{"compound": "clean TiN(100) surface", "system": "tricarbonyl(cycloheptatriene)molybdenum adsorbed on a full inhibitor layer of pyridine (bound by pyridine → C5H4N* + ½ H2; 4.5 per nm²), 1.78 nm² periodic slab model", "method": "r²SCAN+rVV10", "remark": "not checked against measurements; its electronic state is in doubt", "adsorption energy of the intact molecule, negative when bound [eV]": -0.61}